DFT results

| Compound | Case | Theory | Remark | ¹⁷O C_Q [MHz] | η (EFG) |
|---|---|---|---|---|---|
| amorphous InGaZnO4 (cooled at 3 K/ps) | O atom (bonded to 2 In and 1 Ga; 3.17 Å from the defect) at interstitial H (charge +1; as a hydroxyl; nearest metals Ga at 2.5 Å, Ga at 2.5 Å, In at 2.7 Å, In at 2.7 Å and In at 3.0 Å) | r²SCAN | such values missed their lab check; a learned potential made the glass | 5.68 | 0.31 |